{"formula": "InGa2As2Sb(100) surface", "sg": "Imm2", "case": "d_slab = 4.2 Å", "xc": "PBEsol+D3(BJ)", "ionization potential [eV]": 5.0}
{"formula": "Ba4Cu3O6Se", "sg": "Im-3m", "xc": "r2SCAN-L", "average DOS within approximately ±0.4 eV of the Fermi level [states/eV per atom]": 0.165}
{"formula": "SnHg3Se4", "sg": "I-42m", "case": "indium at the tin position, 1 of 4 replaced", "xc": "HSE06", "calculated widest DOS gap near the Fermi level E_F [eV]": 0.279, "calculated energy gap between occupied and unoccupied states [eV]": 0.000}
{"formula": "Mg4Sc3Ag", "sg": "P4/mmm", "case": "titanium at the scandium position (14-fold site), 1 of 12 replaced", "xc": "HSE06", "remark": "doubtful: the cells may be in different spin or electronic states, so their differences needn't come from the stated change", "ΔE_sub [eV]": 0.3}
{"formula": "Pd6CdGa", "sg": "P-6m2", "xc": "optB86b-vdW", "heat of formation [eV per atom]": -0.3}
{"formula": "Ti2PSe2", "sg": "R-3m", "xc": "r2SCAN+rVV10", "calculated bandgap [eV]": 0.0}
{"formula": "Y3MnAl3Si2(10-10) surface", "sg": "P-62m", "case": "d_slab = 5.9 Å", "xc": "PBEsol", "remark": "not the ground state", "total magnetic moment per atom [Bohr magnetons per atom]": 0.3}
{"formula": "ThZn4", "sg": "I4/mmm", "xc": "optPBE-vdW", "remark": "doubtful: it includes the strain energy of another functional's geometry", "heat of formation [eV per atom]": -0.3}
{"formula": "LiSnBr3", "sg": "P21/m", "xc": "r²SCAN", "min. internuclear distance [Å]": 2.531}
{"formula": "PoSe", "sg": "P4/mmm", "xc": "HSE06", "average DOS within approximately ±0.4 eV of the Fermi level [states/eV per atom]": 0.447}
{"formula": "BaSi2", "sg": "P4_332", "case": "rhenium at the silicon position, 1 of 16 replaced", "xc": "HSE06", "calculated widest DOS gap near the Fermi level E_F [eV]": 0.531, "calculated energy gap between occupied and unoccupied states [eV]": 0.000, "expt.": "undoped BaSi2 (phase not stated): band gap = 1.3 eV (indirect, approximate)"}
{"formula": "Pt2AgSn4", "sg": "R-3m", "xc": "PBEsol", "unit-cell edge length a [Å]": 4.383, "length of lattice vector c [Å]": 27.52}
{"formula": "Pt3Ag2(10-10) surface", "sg": "P-3m1", "case": "d_slab = 9.5 Å", "xc": "SOGGA", "remark": "doubtful: it includes the strain energy of another functional's geometry", "surface energy γ [J/m^2]": 2.1}
{"formula": "BiSb3P4S4", "sg": "P1", "xc": "vdW-DF-cx", "effective mass of electrons [m_0]": 0.35}
{"formula": "Ga7AlP4As4", "sg": "R3m", "case": "neutral arsenic monovacancy (site 1 of 4), supercell size: 48 atoms", "xc": "r²SCAN", "remark": "doubtful", "total spin moment m_s of the cell [Bohr magnetons]": 1, "largest local spin magnetic moment μ_spin [Bohr magnetons]": 0.120}
{"formula": "PtNi2Si4(11-20) surface", "sg": "R-3m", "case": "d_slab = 9.2 Å", "xc": "HSE03", "calculated bandgap [eV]": 0.0}